Simulation summary

crystal, symmetry, system, theory, remark, result
4H-SiC, "P63mc, no. 186", "boron-germanium pair (B_{Si}–Ge_{Si}), 4H polytype, charge -1, on the Si site with 4 C at 1.89 to 1.90 Å, atom: B with 4 C at 1.74 to 1.79 Å, part of the defect", r²SCAN ΔSCF, "such values missed their lab check, which had only other elements", "B 1s core-level shift with respect to B_Si in the -1 charge state -0.03 eV; B 1s BE shift due to initial-state effects, relative to the B-on-Si defect at q = -1 -0.05 eV; core-hole screening contribution to the B 1s binding-energy shift with respect to substitutional B_Si with charge -1 0.02 eV"
h-BN, -, "carbon-carbon pair (C_{B}–C_{N}), at the measured lattice, charge 0, atom: B with 2 N at 1.44 to 1.45 Å and 1 C at 1.50 Å, 1.5 Å from the defect", r²SCAN ΔSCF, "such values missed their lab check, which had only other elements", B 1s BE shift vs. pristine crystal -1.19 eV; initial-state contribution to the B 1s core-level shift relative to the perfect crystal -0.96 eV; final-state term of the B 1s CLS (referenced to the defect-free bulk) -0.23 eV